DFT results

Q: What does DFT-PBEsol give for a (100)-oriented GaIn2As3 surface (I-4m2, tetragonal) (8.4 Å thick layer)?
A: The E_vac − E_VBM is 4.87 eV.

Q: What does DFT-PBEsol give for Ta2CSe (Imm2)?
A: The incompressibility is 230 GPa.

Task: estimate the DFT-PBEsol result for the (001) surface of lautite (CuAsS) (Pnma) (8.1 Å film).
Answer: mean nearest-neighbour (NN) spacing 2.200 angstrom, height difference between the highest and lowest nuclei in the film 6.970 angstrom and minimum nearest-neighbour distance 2.118 angstrom

Q: What does DFT-PBEsol give for a (010)-oriented ZnCdO2 surface (Cm, monoclinic) (8.5 Å thick layer)?
A: The calculated band gap is 0.78 eV.